According to DFT-PBEsol, K2AuIBr4 [C2/m, no. 12] has a formation energy per atom of -1.07 eV atom⁻¹.
At the hybrid DFT (HSE06) level, TlCuBiCl6 [C2, no. 5] shows a formation energy per atom of -0.94 eV atom⁻¹.
According to hybrid DFT (HSE06), HfCo6Ga5 [Cmmm, no. 65] (remark: doubtful: it includes the strain energy of another functional's geometry) has a formation energy per atom of -0.23 eV atom⁻¹.
According to rVV10, HfTiSi4 [F222, no. 22] (remark: doubtful: it includes the strain energy of another functional's geometry) has a formation energy per atom of -0.36 eV atom⁻¹.